crystal; system; theory; remark; net magnetic moment (spin only) in charge state -2 [Bohr magnetons]; nearest-neighbour distance of the O atom (O–Si), q = -2 [Å]; Q(O) from IAO analysis, charge state -2 [e]
interstitial O near the interface of SiO2 on 4H-SiC(11-20); 7.4 Å into the 4H-SiC from interface 2, bonded to 1 C + 2 Si at charge +2, bonded to 4 Si at charge -2; DFT-HSE06; "one site in one model; its depth differs with its charge"; 0.00; 1.763; -0.90